We ran HSE06 (relaxed in HSE06) on O_i in amorphous InGaZnO4 generated with a cooling rate of 3 K/ps (site forming a peroxide in charge state 0, one O bonded to two Ga (1.93 and 1.94 Å), the other to In (2.25 Å) and Zn (2.38 Å)) (remark: a learned potential made the glass; not checked against measurements, and a related check on crystals missed; the RPA puts such levels lower in energy; one site in one model) and found that its (0/2−) level's depth below the conduction band minimum is 0.83 eV.